Calculated properties

2,2,6,6-tetramethyl-3,5-heptanedione (enol) adsorbed on W(110), with half a layer of O in threefold hollows (2×1), coverage 0.59 per nm², intact / rev-vdW-DF2 / shortest bond from adsorbate O to surface W: 2.22 Å